First-principles data

1. C (space group Fd-3m), Co on C's site, charge +1: r2SCAN on-site IFC of Co (isotropic) 40.7 eV/Å²
2. c-AsB, substitutional cobalt impurity at the boron site, charge state -1, 3 unpaired electrons: PBEsol (remark: its small supercell probably lowers the symmetry; from a small supercell, whose images affect the defect strongly) Co self-force constant along the softest principal axis 18.3 eV/Å², on-site force constant of Co along the intermediate principal axis 18.3 eV/Å², on-site force constant of Co along the stiffest direction 18.6 eV/Å²
3. 4H-CSi, substitutional cobalt impurity at the carbon site, 4H polytype, Co displaced from the quasi-cubic C site into a vacancy-interstitial-like configuration, q = +1: r2SCAN Co self-force constant along the softest principal axis 11.0 eV/Å², on-site force constant of Co along the intermediate principal axis 22.9 eV/Å², on-site force constant of Co along the stiffest direction 23.4 eV/Å²
4. MgO (space group Fm-3m), Co on Mg's site, neutral, 3 unpaired electrons: r2SCAN on-site IFC of Co (isotropic) 11.7 eV/Å²
5. GaInO4Zn (space group R3m, rhombohedral), substitutional cobalt impurity at the indium site, ordered structure, neutral charge state: r2SCAN Co self-force constant along the softest principal axis 21.2 eV/Å², on-site force constant of Co along the intermediate principal axis 22.5 eV/Å², on-site force constant of Co along the stiffest direction 22.6 eV/Å²
6. cubic AsGa, substitutional cobalt impurity at the gallium site, charge state -1, 3 unpaired electrons: HSE06 (remark: its small supercell probably lowers the symmetry) on-site IFC of Co (isotropic) 9.4 eV/Å²